- Sc3NiAl3Si2, (10-10) film, about 11 Å thick (on the ordered crystal's own axes), with Y for the outermost Sc: HSE06 hybrid DFT E_vac − E_F 2.8 eV
- PdNi3 [R-3m], (11-20) surface, 7.7 Å film: MEAM (force field) surface energy γ 1.8 J/m^2
- Pt3Sc2Ca [P4/mmm, no. 123], Ni atom occupying a Pt lattice site (NiPt) (14-fold site), substitution level 1/12: r2SCAN meta-GGA lattice parameter a 3.291 Å, lattice parameter c 10.33 Å, average of the 14 shortest interatomic distances from the doping site 3.004 Å, relative variation of the volume per atom -0.692 %
- SnMo3S5Se3 [P3m1, no. 156], neutral S vacancy (VS) (site 4 of 5), 36-atom cell, chemical potentials of the pure elements: DFT-LDA (remark: doubtful: it includes the strain energy of another functional's geometry) defect formation enthalpy ΔH_f -0.9 eV
- Ga4ZnIr [I4/mcm, no. 140], neutral Zn vacancy (VZn), 24-atom cell, chemical potentials of the pure elements: GGA-PBEsol defect formation enthalpy ΔH_f 0.9 eV
- Bi4Te2S [C2/m, no. 12]: r2SCAN+D3(BJ) calculated band gap 0.0 eV
- In2GeSTe2 [I4mm], (100) surface, 8.4 Å film: GGA-PBEsol surface energy γ 0.2 J/m^2
- Co2Ni7 [P-31m], (11-20) surface, 4.2 Å film: r2SCAN meta-GGA density of states within about 0.2 eV of the Fermi energy 1.050 states/eV per atom, spin polarisation near the Fermi level -73.20 %, maximum local spin moment 2.062 μB
- NiTi2P [P2_1/m, no. 11]: PBEsol+DMFT max. long-lived d moment (PM state) 0.138 μB, largest instantaneous d-shell magnetic moment 1.629 μB, QP mass enhancement 1.202
- Ru3HfSc2 [P4/mmm, no. 123]: GGA-PBEsol (remark: without LO-TO splitting) highest optical phonon frequency at Γ 308 cm^-1
- Al6OsReU4 [P-3m1, no. 164]: mBEEF (remark: doubtful: the cell and its end members may not have kept one structure) U2OsAl3–U2ReAl3 mixing energy (P63/mmc endmembers as reference) 0.793 meV per atom
- Cs2As3 [Fmmm]: HSE06 hybrid DFT calculated largest energy gap near the Fermi level 0.996 eV, calculated highest occupied to lowest unoccupied eigenvalue gap 0.996 eV
- PtMo4Ta5 [P4/mmm, no. 123]: GGA-PBEsol (remark: without LO-TO splitting) highest optical phonon frequency at Γ 251 cm^-1
- SnIn5Ag3 [Cm, no. 8], neutral In vacancy (VIn) (site 2 of 5), 27 atoms/cell: r2SCAN meta-GGA density of states within about 0.4 eV of the Fermi energy 0.398 states/eV per atom
- W2MoSiC4 [P3m1], (11-20) surface, 6.2 Å film: DFT-LDA (remark: doubtful: the cells may differ in a second way, such as a distortion that only some of them made, so their differences needn't come from the stated change) density of states within about 0.2 eV of the Fermi energy 0.346 states/eV per atom
- ScGaN2 [C2/m], (010) surface, 7.7 Å film: GGA-PBEsol (remark: doubtful: the cell's symmetry or starting geometry may have kept it from a lower structure) calculated band gap 0.3 eV